CuAg3Hg2Si2S8 (P1) by PET-MAD-S 1.6 (machine-learned potential) → average volume per atom 21.6 Å³/atom
ZrTa2Ti3Sn3 (Amm2) by HISS → average volume per atom 19.1 Å³/atom
Sn2Ge2SSe3 (I4/mmm) by HSE06 → calculated bandgap energy 0.00 eV
Ba2Sr2TiGeS8 (Pm), on the lattice of Ba2Sr2PbGeS8 by HSE06 → calculated min. direct gap 3.306 eV
Ta2Te9 (C2/c) by v2-sregTM → calculated bandgap energy 0.29 eV
CClN (I4mm), at 4.5 GPa by DD-PBE0 → calculated min. direct gap 7.821 eV
CoFe2Se4 (C2/m) by PBEsol → polycrystalline longitudinal sound velocity 4.736 km/s, polycrystalline transverse sound velocity 2.712 km/s, ΘD (elastic) 361.5 K
Ba2LaTaO6 (R-3), +1.5% uniaxial strain along [1-100] by BEEF-vdW → average volume per atom 16.7 Å³/atom